Simulation summary

1. KAg3HgS3 [P-6c2]: r2SCAN+rVV10 V/N 23.7 A^3/atom